Computed values

We ran r2SCAN on HSE06 geometries on substitutional Ir on the Si site in 4H-SiC (4H polytype, charge -1, spin 1, on the hexagonal site of Si, about Cs symmetry, nucleus: Ir with 4 C at 2.01 to 2.08 Å, part of the defect and with the most spin) (remark: transition-metal guests' couplings missed their lab check; the ground state is unsure; the orbital term is left out, and may be large; the isotropic part lacks core polarization; in a test radical the isotropic part was over 25% off the all-electron value) and found that its axial ¹⁹³Ir hyperfine coupling b (A∥ = a + 2b) is -12.4 MHz.